DFT results

1. Ta7Ni in Im-3m, +0.75% biaxial strain in the (110) plane: HSE06 density of electronic states g(E) within roughly 0.2 eV on either side of the Fermi level 0.897 states/eV per atom, E_strain 1.216 meV per atom, average in-plane stress (tensile positive) 1.343 GPa
2. SnSr₂H₈ in C2/m: HSE06 calculated direct band gap 3.571 eV